Computed values

Fr2SeF6 [#164]
functional: r²SCAN
electric field gradient (EFG) Vzz at francium nuclei: 5.45 ×10²¹ V/m²
EFG asymmetry parameter η at the Fr site: 0.00
electric field gradient (EFG) Vzz at selenium nuclei: 0.32 ×10²¹ V/m²
EFG asymmetry parameter η at the Se site: 0.00
electric field gradient (EFG) Vzz at fluorine nuclei: 13.2 ×10²¹ V/m²
EFG asymmetry parameter η at the F site: 0.04

BaCO3 [#12]
functional: r²SCAN
ΔE_hull: 34 meV per atom
atomization energy per atom: 6.05 eV per atom
theoretical density: 4.18 g/cm3
measured: BaCO3 (Pnma): density 4.29 g/cm³ (293 K)

C14H12N2O6Zn [#15]
functional: r²SCAN
electronic band gap at the r2SCAN level without SOC: 2.00 eV

KLiNp2Cl8 [#2]
functional: r²SCAN+U
minimum Li–Cl interatomic distance: 2.56 Å
minimum Np–Cl interatomic distance: 2.71 Å
minimum K–Cl interatomic distance: 3.04 Å

Ba8IrAu2Zn [P2/m]
functional: r²SCAN
total magnetic moment per atom: 0.00 μB/atom

Ca4BiNSe [#63]
functional: r²SCAN+rVV10
ΔE_hull: 92 meV per atom
atomization energy per atom: 4.17 eV per atom
theoretical density: 4.41 g/cm3
formation enthalpy with spin-orbit coupling: -1.460 eV per atom

Hf2TiS6 [C2/m]
functional: HSE06
calculated bandgap: 1.31 eV

Sc4Au5Zn [#123]
functional: r²SCAN
minimum Au–Zn interatomic distance: 2.81 Å
minimum Sc–Au interatomic distance: 2.87 Å

GeSi2Se6 [#15]
functional: r²SCAN+rVV10
volume: 26.0 Å³/atom

LiSbTeO6 [P-31c]
functional: HSE06
calculated bandgap: 4.33 eV

C8H12CuN4O6V2 [#14]
functional: r²SCAN+rVV10
absolute value of the nuclear quadrupole coupling constant of vanadium: 3.99 MHz
highest nuclear quadrupole resonance frequency of vanadium: 0.851 MHz

Ca4IrGa3 [#25]
functional: r²SCAN
absorption cross section per unit volume of a small sphere in water from 400 to 700 nm: 25 μm²/μm³
absorption cross section per unit volume of a small sphere in water from 700 to 1350 nm: 7.5 μm²/μm³

Ca2Ni3AlGe4 [#115]
functional: r²SCAN
mean Ca Bader volume: 13.1 Å³
mean Ni Bader volume: 15.7 Å³
mean Al Bader volume: 8.4 Å³
mean Ge Bader volume: 21.4 Å³

Mn2FeGa [#123]
functional: r²SCAN
bulk modulus B: 98 GPa

TaNb3Se2 [#12]
functional: r²SCAN
C44: 67.2 GPa
C55: 46.9 GPa
C66: 68.8 GPa
C15: -4.7 GPa
C25: -1.4 GPa
C35: -6.5 GPa

Hg(NH2)Cl [#51]
functional: r²SCAN+rVV10
in-plane electron effective mass: 0.53 m_0
electron density-of-states effective mass: 0.58 m_0
CB effective density of states at room temperature: 1.1e+19 per cm³
energy difference between the first and second conduction bands: 2.13 eV
effective mass of holes: 1.1 m_0
in-plane hole effective mass: 1.0 m_0

Pd5Pt3 [#119]
functional: r²SCAN
ρλ product along the least favorable axis: 7.09 ×10⁻¹⁶ Ω m²
current spin polarisation P: 1 %

L21 Ir2MnGa
functional: r²SCAN
mean Ir Bader volume: 18.1 Å³
mean Mn Bader volume: 9.2 Å³
mean Ga Bader volume: 10.0 Å³

C9H15F6N3O3PRe [#4]
functional: r²SCAN+rVV10
occupation n_2p per C atom: 2.6
DOS-weighted average of E − E_VBM over occupied C 2p states: -5.14 eV
occupation n_3p per P atom: 0.8
DOS-weighted average of E − E_VBM over occupied P 3p states: -8.29 eV
occupation n_2p per O atom: 4.5
DOS-weighted average of E − E_VBM over occupied O 2p states: -5.30 eV

Y6AlSe3S2 [C2/m]
functional: r²SCAN
normalized first moment of the occupied S 3p projected density of states about EF: -5.46 eV

GeSe [#59]
functional: r²SCAN
ΔE_hull: 85 meV per atom
atomization energy per atom: 3.36 eV per atom
theoretical density: 5.30 g/cm3
measured: GeSe (Pnma): cohesive energy 642 kJ/mol (heats of formation); GeSe (orthorhombic, Pnma): density 5.6 g/cm³ (298 K)

LiTl3Br4 [Pmn21]
functional: r²SCAN+rVV10
calculated bandgap: 2.93 eV

Ba5SiAt4 [I4/m]
functional: r²SCAN+rVV10
minimum Ba–Si interatomic distance: 3.19 Å
minimum Ba–At interatomic distance: 3.56 Å

La4RuCd [#216]
functional: r²SCAN
E_f: -0.33 eV per atom

Na4Ce3NpS8 [#166]
functional: r²SCAN
calculated bandgap: 0.70 eV

Sc12Co5Al [#71]
functional: r²SCAN
electric field gradient (EFG) Vzz at aluminum nuclei: 1.27 ×10²¹ V/m²
EFG asymmetry parameter η at the Al site: 0.89
absolute value of the nuclear quadrupole coupling constant of aluminum: 4.49 MHz
highest nuclear quadrupole resonance frequency of aluminum: 1.21 MHz

Cu2PtO5 [C2/c]
functional: r²SCAN+U
electronic density of states at the Fermi level N(EF): 0.13 per eV per atom

Sc6Ru5Rh [#71]
functional: r²SCAN
minimum Sc–Ru interatomic distance: 2.75 Å
minimum Sc–Rh interatomic distance: 2.78 Å

A15 Nb3Pt [Pm-3n]
functional: r²SCAN
DOS at EF with SOC: 1.27 per eV per atom
cohesion energy calculated with SO coupling: 6.52 eV per atom

C16H13N3O5 [#4]
functional: r²SCAN+rVV10
electron density-of-states effective mass: 8.6 m_0
CB effective density of states at room temperature: 6.4e+20 per cm³
energy difference between the first and second conduction bands: 0.00 eV
effective mass of holes: 4.6 m_0
density of states effective mass of holes: 9.2 m_0
Nv at room temperature: 7e+20 per cm³

Hg3Te2Br2 [#199]
functional: r²SCAN+rVV10
bulk modulus B: 23 GPa

C19H13IN2O2 [#4]
functional: r²SCAN+rVV10
ΔE_hull: 234 meV per atom
atomization energy per atom: 5.31 eV per atom
theoretical density: 1.85 g/cm3
formation enthalpy with spin-orbit coupling: -0.078 eV per atom